## the reaction SiH4* → SiH3* + H* on Mo(110) precovered with 10.7 F per nm², 1.12 nm² cell
RPBE//rev-vdW-DF2 results
remark: the layer rearranges into a higher form than its reference, and a lower one may exist; an adsorbed state may be short-lived; the layer has a lower arrangement that the search missed; the top lies below the separated reactants or products
reverse activation energy relative to the separately adsorbed products: 1.14 eV